Simulation summary

## cubic aluminum antimonide AlSb [F$\bar{4}$3m]
DFT (PBEsol) results
a-axis length: 6.157 Å
ρ: 4.233 g/cm^3
average nearest-neighbour interatomic distance: 2.666 Å
minimum distance from Al to its nearest neighbors: 2.666 Å
distance from aluminum to the furthest atom in its first coordination sphere: 2.666 Å
measured: a = 6.135 Å (zinc blende), density 4218 kg/m³ (298 K)

## rhombohedral Sn$_2$SSe [R$\bar{3}$m], -1% isotropic strain within the (10$\bar{1}$0) plane
DFT (PBE) results
a-axis length: 4.229 Å
lattice parameter c: 20.41 Å
ρ: 5.545 g/cm^3
average nearest-neighbour interatomic distance: 2.941 Å
minimum distance from Se to its nearest neighbors: 3.005 Å
distance from selenium to the furthest atom in its first coordination sphere: 3.012 Å